trigonal Pb₂Sn₂ZnTe₅ (No. 156); HLE17; computed band gap 1.02 eV
monoclinic RbCdClBr₂ (No. 11), -1.5% biaxial strain in the (001) plane; r2SCAN; maximum first-shell Br–neighbour separation r_max 2.890 Å; relative change in the (001) interplanar spacing 1.610 %